Simulation summary

2H-aluminum nitride, boron–nitrogen complex (B_Al–N_i), charge 0, spin 1/2, about Cs symmetry, nucleus: N with 1 B at 1.64 Å and 3 Al at 1.91 to 1.95 Å, 2.59 Å from the atom with the most spin, mean of 2 alike / DD-PBE0 on HSE06 geometries / ¹⁴N isotropic hyperfine coupling constant 6.78 MHz / ¹⁴N dipolar HFCC A_dip (A∥ = A_iso + 2A_dip) 1.40 MHz / e²Qq/h (¹⁴N) 1.46 MHz / site spin magnetisation (Voronoi-cell integration) 0.025 electrons
wurtzite GaN [P63mc], Mn on Ga's site next to P on N's site, charge 0, spin 2, about C3v symmetry, nucleus: N with 3 Ga at 1.92 to 1.94 Å and 1 Mn at 1.99 Å, 1.99 Å from the atom with the most spin, mean of 3 alike / r2SCAN on HSE06 geometries (remark: in a test radical the isotropic part was over 25% off the all-electron value) / ¹⁴N isotropic hyperfine coupling constant 1.82 MHz / ¹⁴N dipolar HFCC A_dip (A∥ = A_iso + 2A_dip) -0.37 MHz